DFT results

We ran DFT (r2SCAN) on an O atom (of a hydroxyl; neighbours Ga at 1.84 Å (which has 4 O), Ga at 1.89 Å (5 O); H at 1.027 Å; 1.03 Å from the defect) at interstitial H (charge +1; as a hydroxyl; nearest metals Ga at 2.3 Å, Ga at 2.5 Å, In at 2.8 Å, Ga at 2.8 Å and In at 3.3 Å) in amorphous In-Ga oxide (In:Ga = 1:5) (remark: such values missed their lab check; a learned potential made the glass; includes a lasting rearrangement of the glass) and found that its ¹⁷O quadrupolar coupling constant C_Q is 8.18 MHz and its electric field gradient asymmetry parameter is 0.05.